First-principles data

r2SCAN+rVV10 run on cubic Ag3Sn in Pm-3m finished: spin polarisation of the current, negative for the minority spin = 0.00 %, root-mean-square Fermi velocity = 12.76 10⁵ m/s, lowest plasma frequency of any direction = 8.22 eV, resistivity times mean free path = 9.4 10⁻¹⁶ Ω m², resistivity times mean free path, along the best axis = 9.4 10⁻¹⁶ Ω m², resistivity times mean free path, along the worst axis = 9.4 10⁻¹⁶ Ω m²